Computed values

Calculations on NbCo3C4 [Pm-3m, cubic] with r2SCAN+rVV10 (remark: doubtful: it includes the strain energy of another functional's geometry) yield a ΔH_mix relative to NbC (Fm-3m) and CoC (Fm-3m) of 131.0 meV/atom.